atomic O on mono-Cl-terminated Ge(111), coverage of 0.80 nm⁻² by r2SCAN+rVV10 (remark: a bond of the surface opens) → length of the shortest adsorbate-to-surface O-Ge bond 1.74 angstrom